Crystal  Space group  Case  Method  Remark  Result
[Ce(C₃H₆NO₃)(H₂O)₆]2+ in water  -  capped square antiprismatic, doublet, ligand bound by 1 alcohol OH, 1 amine N and 1 carboxyl O, protonated at coordinated alcohol O; ligand, in any protonation state: L-serinate  B3LYP-D4/C-PCM with no outer waters  -  highest harmonic vibrational frequency 3841 cm-1
monoclinic HfO2  P21/c  La on Hf's site next to W on Hf's site, charge 0, spin 1/2, about C1 symmetry, nucleus: O with 3 Hf at 2.09 to 2.39 Å, 1 W at 2.17 Å and 1 O at 2.32 Å, 2.17 Å from the atom with the most spin  r2SCAN on HSE06 geometries  the sign means little, as η is near 1  electric quadrupole interaction constant eQV_zz/h of O-17 -2.45 MHz
O vacancy with added N near the amorphous HfO₂/amorphous In₂O₃ interface  -  at a depth of 1.3 Å in amorphous In₂O₃ from interface 1  HSE  one site in one model; a nearby site is lower; a lower state of another sort isn't counted; a lower structure may be missing; the defect moves or rebonds away from this site; includes a wider rearrangement of the stack; an unsure charge correction; not checked against measurements  E_bind of N (isolated-atom reference, positive = stable against loss of the atom), EF at the amorphous In₂O₃ CBM 3.26 eV
slab model of the tetragonal Hf₀.₅Zr₀.₅O₂ (101) surface (P42/nmc, free-standing, 6 cation layers)  -  indexed on a 3.6 × 3.6 × 5.2 Å cell, Hf and Zr in alternate planes, with 2 H2O taken up on each face, doped with 1 La for Hf and 1 interstitial H per 45 Å² cell, dopants in the outermost cation layer at the face with the higher vacuum level before doping  r2SCAN+rVV10  not checked against measurements  mean effective co-ordination number of lanthanum 7.6; average bond length d_avg at the La site 2.481 Å; mean QTAIM charge of La 2.21 e; shortest La–H distance 3.08 Å; mean change of the bond vectors well away from the dopants 0.01 Å
P_Ni at the NiSi₂(111) (Si-terminated)/TiN(111) (N-terminated) coincidence interface  -  solute coverage 1 atom per 0.88 nm², 7:12 coincidence cell, 10.9° rotation, TiN strained -2.8% and -2.8%  RPBE  not checked against measurements; an idealized interface, with no sites tried inside the TiN  solute segregation energy to the energetically preferred site from a substitutional site in bulk NiSi₂ (negative if bound) -2.20 eV
zinc-blende GaAs  -  magnesium substituting for gallium paired with silicon substituting for gallium, most stable geometry for each charge state  HSE  -  defect relaxation volume for q = 0 3.2 Å^3; minimum dE_f/dε over defect orientations for biaxial tensile strain in the (001) plane, charge state 0 -24 meV/%; biaxial strain coefficient of the defect formation energy ((001) plane, tensile positive), highest value over all orientations, charge state 0 -13 meV/%; strain derivative of the defect formation energy for uniaxial stress along [110] (tensile strain positive), charge state 0, minimum over defect orientations -14 meV/%; highest slope of formation energy vs. tensile strain among defect orientations, uniaxial stress along [110], charge 0 -5 meV/%
aqueous cleavage of the Si-C bond of SiF3-CH=CH2 (a cluster model of a low-k film, as made or after a plasma) by F⁻  -  3 added explicit waters, c(etchant) = 1 mol/L, along the associative path  ωB97M-V/C-PCM//B3LYP-D4  this method missed its lab check; the change with temperature is unreliable  base-10 logarithm of the per-bond Eyring rate in s⁻¹ at 80 °C and an etchant concentration of 1 mol L⁻¹ -3.8
bare Mo(110)  -  gain peak (mostly the antisymmetric C-H stretch of CH3 bonded to C) in the infrared difference spectrum (after less before, reacting groups only, field normal to the surface, 20 cm-1 line width) of the step AlMe2(OiPr) → AlMe(OiPr)* + Me*, 1.1 nm² cell  r2SCAN+rVV10  not checked against measurements; the product may have lower forms  gain in integrated IR intensity per cell, taken as that of one line of matching height 10 km/mol
amorphous InGaZnO₄ cooled from the melt at 270 K/ps  -  O atom (neighbours Zn at 2.01 Å (which has 4 O), Zn at 2.05 Å (4 O), Zn at 2.05 Å (4 O), In at 2.19 Å (6 O)), defect-free quenched configuration #5, spectral broadening 1 eV, measured ZnO peak used as the energy calibration standard  r2SCAN with a full core hole  such values missed their lab check; a learned potential made the glass  O K-edge absorption onset at a cross section of 0.25 Mb 531.46 eV; center of gravity of the O K-edge absorption from 528 to 548 eV 538.39 eV; E_peak (O K-edge XAS, peak 1 of 4) 534.3 eV; O K-edge absorption peak energy (2nd of 4 peaks) 536.2 eV; energy position of peak 3 of 4 in the O K-edge absorption spectrum 541.7 eV; oxygen K-edge absorption peak energy (4th of 4 peaks) 544.7 eV
amorphous Ga₂O₃  -  Ga atom (bonded to 5 O at 1.82 to 2.28 Å), no defects, quench #6  r2SCAN with semicore states  such values missed their lab check; a learned potential made the glass  ⁷¹Ga quadrupolar coupling constant C_Q 20.8 MHz
oxygen interstitial close to the amorphous HfO₂/amorphous InGaZnO₄ interface  -  3.2 Å into the amorphous HfO2 from interface 2, bonded to 1 Hf + 1 O at charge +2, bonded to 1 Ga + 2 In + 1 Zn at charge -2  HSE  one site in one model; the defect moves or rebonds away from this site; its depth differs with its charge; this method missed its lab check  isotropic 17O hyperfine parameter at the most spin-polarized atom in charge state -1 -81.0 MHz
amorphous GaZnO_x (Ga/Zn = 1/1)  -  O atom (bonded to 2 Ga and 2 Zn; 3.98 Å from the defect) at an O vacancy with one H 2.8 Å away (charge -1; as H on metal; the missing O was bonded to 2 Ga and 1 Zn; the metals nearest to the vacant site are Ga at 1.5 Å, Zn at 1.9 Å, Ga at 2.1 Å, Zn at 3.3 Å and Ga at 3.4 Å)  HSE06 on r2SCAN geometries  such values missed their lab check; a learned potential made the glass; metals trap two of the electrons  ¹⁷O quadrupolar coupling constant C_Q 3.08 MHz